compound	space group	case	functional	remark	result
Ag1 Au1 Mg2	Fm-3m	-	LDA	-	density of states within about 0.2 eV of the Fermi level 0.274 states/eV per atom; mean Fermi velocity 12.58 10⁵ m/s
Pd3 S2 (0001)	R32	slab thickness = 10.3 Å	optB88-vdW	-	density of states within about 0.2 eV of the Fermi level 0.546 states/eV per atom
Mo3 Ti4	-	thin (10-11)-oriented layer, thickness ≈ 11 Å, indexed as {433} in the underlying cubic cell, Ta substituted for the outermost Ti	r²SCAN	-	density of states within about 0.2 eV of the Fermi level 1.391 states/eV per atom
MnFe4Ni5	P4/m	-	BLYP	-	density of states within about 0.2 eV of the Fermi level 0.765 states/eV per atom; spin polarisation near the Fermi level -50.14 %; largest spin moment on one atom 3.232 μB
BaAuZnIn	R3m	(11-20) surface, 9.1 Å film	GGA-PBEsol	-	density of states within about 0.2 eV of the Fermi level 0.566 states/eV per atom
Ca2 In1 (010)	Pnma	slab thickness = 10.6 Å	GGA-PBEsol	-	density of states within about 0.2 eV of the Fermi level 0.924 states/eV per atom
KCuFCl2	I4/mcm	-	HSE	-	density of states within about 0.2 eV of the Fermi level 0.149 states/eV per atom
Hf2Nb2Zn	I4/mmm	(110) surface, 7.0 Å film	r²SCAN	-	density of states within about 0.2 eV of the Fermi level 0.980 states/eV per atom
C2 Hf2 N3 Zr3	I4/mmm	-	HSE12s	-	density of states within about 0.2 eV of the Fermi level 0.206 states/eV per atom
Ag1 La1 Pb1	-	thin (11-20)-oriented layer, thickness of about 7 Å, with substitution of the outermost Ag by Au	TM	doubtful	density of states within about 0.2 eV of the Fermi level 0.562 states/eV per atom
Zr2NbCN2	P-3m1	(10-10) surface, 11.1 Å film	HSE	-	density of states within about 0.2 eV of the Fermi level 0.302 states/eV per atom
Cl4 K1 O1 Os1	C2/m	-	HSE06+D3(BJ)	-	density of states within about 0.2 eV of the Fermi level 0.403 states/eV per atom; spin polarisation near the Fermi level -70.59 %
Co3Pd	I4/mmm	-	LDA	-	density of states within about 0.2 eV of the Fermi level 1.133 states/eV per atom; mean Fermi velocity 2.999 10⁵ m/s; spin polarisation near the Fermi level -73.59 %; largest spin moment on one atom 1.746 μB
C1 Si2 (110)	I41/amd	slab thickness = 5.7 Å	LDA	-	density of states within about 0.2 eV of the Fermi level 0.383 states/eV per atom
Mo3 Ta3 V2	Immm	-	HSE	-	density of states within about 0.2 eV of the Fermi level 0.640 states/eV per atom
Co1 Ni2 (001)	Immm	slab thickness = 11.0 Å	r²SCAN	-	density of states within about 0.2 eV of the Fermi level 0.883 states/eV per atom; spin polarisation near the Fermi level -66.89 %; largest spin moment on one atom 1.944 μB
C1 Mo2 N1 Ta2 (10-10)	P-3m1	slab thickness = 13.4 Å	r²SCAN	-	density of states within about 0.2 eV of the Fermi level 0.655 states/eV per atom
YTi2S4I	P4/mmm	(101) surface, 8.3 Å film	LDA	doubtful: the cells may differ in a second way, such as a distortion that only some of them made, so their differences needn't come from the stated change	density of states within about 0.2 eV of the Fermi level 0.589 states/eV per atom
Ge1 Pd5 Pt1 Si2 (010)	Amm2	slab thickness = 5.6 Å	HSE	-	density of states within about 0.2 eV of the Fermi level 0.150 states/eV per atom
Au1 Ba1 Ga2 Mg1 (100)	Imm2	slab thickness = 8.9 Å	r2SCAN+SOC	-	density of states within about 0.2 eV of the Fermi level 0.688 states/eV per atom
B1 Br1 Cl4 La4	C2/m	-	sX-LDA	-	density of states within about 0.2 eV of the Fermi level 0.393 states/eV per atom
ScHfCu	I4mm	(110) surface, 11.1 Å film	HSE	-	density of states within about 0.2 eV of the Fermi level 0.750 states/eV per atom
Cu4 Hf3 Si2	P-62m	-	HSE	-	density of states within about 0.2 eV of the Fermi level 0.259 states/eV per atom
Rh5 Sn1 (010)	C2/m	slab thickness = 5.8 Å	vdW-DF-cx	-	density of states within about 0.2 eV of the Fermi level 1.694 states/eV per atom